First-principles data

1. reactant complex of the gas-phase ligand exchange AlH(CH3)2 + Al(N(CH3)2)3 → AlH(N(CH3)2)(CH3) + Al(N(CH3)2)2(CH3), singlet state: ωB97X-D3(BJ) Al–C separation for the bond that undergoes scission in the reaction 1.96 Å, MBO(Al–C) for the bond broken during the reaction 1.15, Al–N separation for the bond that undergoes scission in the reaction 1.95 Å, MBO(Al–N) for the bond broken during the reaction 0.65, Al–N separation for the bond created by the reaction 1.95 Å, Al–N Mayer BO (bond made in the reaction) 0.62
2. the gas-phase protolysis Al(CH3)3 + (CH3)2NNH2 → Al(CH3N(CH3)NH)(CH3)2 + CH4: ωB97X-D3(BJ) length of the reacting Al–C bond in the first reactant 1.96 Å, Al-C Mayer BO (reacting bond, reactant 1) 1.05, Al partial charge in the first reactant (Hirshfeld scheme) 0.59 e, length of the reacting H–N bond in the second reactant 1.01 Å, MBO of the reacting H–N bond in reactant 2 0.99
3. gas-phase ligand exchange AlH(CH3)2 + Si(CH3)3(N(CH3)2) → AlH(N(CH3)2)(CH3) + Si(CH3)4: ωB97X-D3(BJ) length of the reacting Al–C bond in the first reactant 1.95 Å, Al-C Mayer BO (reacting bond, reactant 1) 1.06, Al partial charge in the first reactant (Hirshfeld scheme) 0.55 e, length of the reacting Si–N bond in the second reactant 1.74 Å, MBO of the reacting Si–N bond in reactant 2 1.07, Hirshfeld charge at the Si center of the second reactant 0.41 e
4. intermediate of the gas-phase reaction Al(CH3CH(CH3)O)(CH3)2 + Si(OH)3(Si(OH)3) → Al(CH3CH(CH3)O)(Si(OH)3)(CH3) + Si(OH)3(CH3), singlet, whose only reacting bonds are the old Si-Si and the new Si-C; second reactant: a molecular model of an oxygen vacancy, which is an Si-Si bond; surface modeled: silica: ωB97X-D3(BJ) Al–C separation for the bond that undergoes scission in the reaction 3.94 Å, MBO(Al–C) for the bond broken during the reaction 0.00, interatomic distance for the Si–Si bond that undergoes cleavage 2.38 Å, Mayer bond order of the silicon–silicon bond that breaks during the reaction 0.93, Al–Si separation for the bond created by the reaction 4.66 Å, Al–Si Mayer BO (bond made in the reaction) 0.00